LaHTeS (Pm, #6) by HSE06 -> heat of formation -1.27 eV atom⁻¹
ZnTl$_2$SnP$_4$ (I$\bar{4}$2m, #121) by LDA (remark: doubtful: it includes the strain energy of another functional's geometry) -> heat of formation 0.02 eV atom⁻¹
Ga$_4$CO$_4$ (I$\bar{4}$, #82) by r²SCAN+D3(BJ)-ATM (remark: doubtful: it includes the strain energy of another functional's geometry) -> heat of formation -1.50 eV atom⁻¹
Al2BNP2 (Cm) by HSE06 -> heat of formation -0.63 eV atom⁻¹
MoVTe$_4$ (P$\bar{6}$m2, #187) by r²SCAN+rVV10 -> heat of formation -0.36 eV atom⁻¹
Ba$_2$TiSnSe$_6$ (Fm$\bar{3}$m, #225) by PBEsol -> heat of formation -1.12 eV atom⁻¹
Ba2Cu3O5 (Cmmm) by MACE-MPA-0 (machine-learned potential) -> heat of formation -1.53 eV atom⁻¹
VPd2 (Cmcm) by BLYP (remark: doubtful: it includes the strain energy of another functional's geometry) -> heat of formation -0.17 eV atom⁻¹
KBiNb$_2$O$_6$ (P4mm, #99) by PBEsol -> heat of formation -2.18 eV atom⁻¹
MgCu2SiSeTe3 (Cm) by r²SCAN -> heat of formation -0.40 eV atom⁻¹
CaZn$_3$W$_4$O$_{16}$ (P2, #3) by LDA (remark: doubtful: it includes the strain energy of another functional's geometry) -> heat of formation -2.43 eV atom⁻¹
Y$_3$ScS$_8$ (P1, #1) by r²SCAN -> heat of formation -1.97 eV atom⁻¹
BaCu$_2$VS$_4$ (I222, #23) by WC (remark: doubtful: it includes the strain energy of another functional's geometry) -> heat of formation -0.93 eV atom⁻¹
ZrRhPdAg (Pmmm, #47) by RPA@r²SCAN -> heat of formation -0.59 eV atom⁻¹
Zn$_2$SnPbSb$_4$ (I$\bar{4}$, #82) by r²SCAN -> heat of formation -0.07 eV atom⁻¹
BaNa$_2$HfSe$_3$S (Cm, #8) by AM05 (remark: doubtful: it includes the strain energy of another functional's geometry) -> heat of formation -1.40 eV atom⁻¹
TiNbN$_2$ (Pmm2, #25) by RPA@r²SCAN -> heat of formation -1.29 eV atom⁻¹
CaPdAu$_6$ (I4/mmm, #139) by PET-MAD-S 1.6 (machine-learned potential) -> heat of formation -0.32 eV atom⁻¹
InGa$_2$Al$_2$As$_5$ (R3m, #160) by PBEsol -> heat of formation -0.32 eV atom⁻¹
hexagonal iron germanide (P6/mmm, #191) by HSE06 -> heat of formation 0.00 eV atom⁻¹
MgY$_2$Zn (Fm$\bar{3}$m, #225) by MS0 -> heat of formation -0.21 eV atom⁻¹
RbK4CuO2Te (P4/mmm) by r²SCAN+D4 -> heat of formation -1.21 eV atom⁻¹
Ni$_2$PdSn (P4/mmm, #123) by LDA -> heat of formation -0.31 eV atom⁻¹
Ag2CuSbSe4 (I-4) by PET-MAD-S 1.6 (machine-learned potential) -> heat of formation -0.18 eV atom⁻¹
SrCuBi (I4$_1$md, #109) by r²SCAN -> heat of formation -0.58 eV atom⁻¹
InGa$_5$As$_6$ (P3m1, #156) by r²SCAN+D3(BJ)+SOC -> heat of formation -0.41 eV atom⁻¹
Mg$_6$SiAl (P4/mmm, #123) by r²SCAN -> heat of formation 0.02 eV atom⁻¹
Ca$_2$O$_2$Br$_3$ (C2/m, #12) by HSE06 -> heat of formation -1.70 eV atom⁻¹
Zr$_2$Ti$_2$CoIrSi$_4$ (C222, #21) by r²SCAN -> heat of formation -0.73 eV atom⁻¹
PbMnF$_6$ (R$\bar{3}$m, #166) by HSE06 -> heat of formation -2.46 eV atom⁻¹
ScZr$_3$ (P4/mmm, #123) by vdW-DF-cx -> heat of formation 0.03 eV atom⁻¹
sodium silicide (NaSi) (P3m1, #156) by PET-MAD-S 1.6 (machine-learned potential) (remark: doubtful: it includes the strain energy of another functional's geometry) -> heat of formation 0.01 eV atom⁻¹